Crystal	Symmetry	System	Functional	Remark	Result
Sc1 W4 Zr1	F-43m	-2.25% biaxial (111) strain at constant perpendicular cell length	PBEsol	without LO-TO splitting	top zone-centre optical mode 289 cm-1
Al1 In4 P4 Sb1	Imm2	+1.5% axial strain along [010] at fixed cross-section	r2SCAN+rVV10	-	strain energy per atom 2.170 meV atom⁻¹; σ_uniaxial (tensile > 0) 1.762 GPa
C1 Sn1 Ti3	Pm-3m	-	GAM	-	lowest zone-center optical phonon frequency (negative if imaginary) 108.8 cm-1
Ag2 Cs1 K1 Te2	P-3m1	-	PET-OMAD-S (machine-learned potential)	-	incompressibility 25 GPa
As1 Ca1 Cd1 Sb1 Sr1	Cmc21	-1% [100] uniaxial strain	M11	-	calculated VBM–CBM gap 5.4 eV
Al2 Ga1 N4 Y1	Cm	fixed ScGaAl2N4 cell	r2SCAN	-	mean distance to the closest neighbouring atom 1.897 Å; average nearest-neighbor distance at the 4-coordinate Y site 2.124 Å
Al1 Ga1 In4 P6	P3m1	-	BLYP	doubtful: it includes the strain energy of another functional's geometry	formation energy per atom -0.4 eV per atom
Cu3In	Pm-3m	-	LDA	-	DOS within ~0.2 eV of EF 0.273 states/eV per atom; Fermi-surface average of vF 11.93 10⁵ m/s
As1 B2 N1	P-4m2	+1.6% axial strain along [001] at fixed cross-section	PBEsol	-	strain energy per atom 3.224 meV atom⁻¹; σ_uniaxial (tensile > 0) 7.003 GPa
As1 Ba2 La1 O6	Fm-3m	-	SOGGA	doubtful	mh* (harmonic average over directions) 1.646 m_e
hexagonal Sb2Te	P-3m1	+0.8% uniaxial strain along [1-100]	r2SCAN+D3(BJ)	-	lowest zone-center optical phonon frequency (negative if imaginary) 24.31 cm-1
AuBiOTe	Cmme	-	MACE-MPA-0 (machine-learned potential)	-	formation energy per atom -0.6 eV per atom